* CuV₂O₆ (space group P2₁/c, monoclinic): HSE06 volume 13.4 Å³ per atom
* Ba₄MnRh₄Cu (space group P2/m, monoclinic): r²SCAN+rVV10 volume 30.9 Å³ per atom